Simulation summary

bare Co(0001) surface, ordered monolayer of the sulfonic acid C10H5F17O3S (R-SO3H → RSO3* + ½ H2, R = 1H,1H,2H,2H-perfluorodecyl), 2.72 molecules per nm², 1 per cell | BEEF-vdW on rev-vdW-DF2 geometries (remark: this kind of calculation missed its lab check; such changes were mostly too negative) | work-function modification Δϕ due to the coating: -0.67 eV
β-Ga2O3:Bi (C2/m, [Bi] = 6.3×10²⁰ cm⁻³, on 1.67% of Ga sites), periodic array of neutral dopants, site beside 6 O, at the undoped r2SCAN lattice, no spin-orbit coupling | r²SCAN (remark: not checked against measurements) | calculated mean energy of the Bi s in-gap level relative to the valence band maximum: 1.24 eV | calculated onset of the Bi s impurity band in the band gap, measured from the valence band top: 1.18 eV | calculated E_top − E_VBM of the Bi s in-gap band: 1.26 eV | Bi s gap-state filling: 100 % | share on Bi of the Bi s level in the gap: 27 %